Task: estimate the HSE06, with the vacuum from r2SCAN+rVV10 result for the (100) facet of MgGa2Se4 (magnesium gallium selenide) (space group I-4, tetragonal).
Answer: ionisation energy by HSE06 at the most stable face 7.23 eV and electron affinity by HSE06 4.16 eV